Simulation summary

Calculations on a Zr_Ti^0 center in Hf1 N4 Ti2 Zr1 [R-3m, #166] (calculated in a cell of 32 atoms) with PBEsol yield an electronic DOS in a window of about ±0.4 eV centered on the Fermi energy of 0.363 states/eV per atom.
With r2SCAN, we obtain for a Ga_Cd center (site 4 of 6) in Cd6 S1 Te5 [P3m1, #156] (substituted fraction x = 1/18) (remark: doubtful) a ΔE_sub of 1.11 eV.
Calculations on CoRhPtAl4 [C2/m] with HSE06 yield a computed E_g of 0.00 eV.
Calculations on a Na_Hf center in Hf1 Ni2 Si2 [I4/mmm, #139] (substituted fraction x = 1/5) with HSE06 yield a ΔE_sub of 3.01 eV.
With PBEsol, we obtain for a Cu_Co center in Co1 Ru1 V6 [Pm-3, #200] (substituted fraction x = 1/4) a ΔE_sub of 0.88 eV.
When undoped AlPO4 (phase not stated) is measured, the optical gap is 8.1 eV. Calculations on a Sn_P center in CrVO4-type aluminium orthophosphate (substituted fraction x = 1/8) with r2SCAN+D3(BJ)-ATM yield a computed largest E_g near the Fermi energy of 4.583 eV and a computed energy separation between the highest filled and lowest empty states of 0.000 eV.
Calculations on a neutral Mg-on-Ag antisite in Mg4RhPd2Ag [R-3m] (32-atom cell) with OFR2 yield an electronic DOS in a window of about ±0.4 eV centered on the Fermi energy of 0.406 states/eV per atom.
With PET-MAD-S 1.6 (machine-learned potential), we obtain for a v_Te^0 center (3-fold site) in Ag2 Se1 Te2 [P-1, #2] (30 atoms per supercell, pure elements as reference) a formation energy E_f of 0.63 eV.